Simulation summary

formula	space group	case	method	magnetization M [μB per atom]
EuBaHfTiO6	F-43m	under biaxial strain of -3% in the (001) plane, other dimensions fixed	DFT-r2SCAN	0.7
LiMn4O8	R-3m	+2% uniaxial strain along [0001]	DFT (LDA)	0.8
MgVPBr	Pmm2	-	DFT-PBEsol	0.7
Co3Au3Sn2	R-3m	-	DFT-r2SCAN	0.6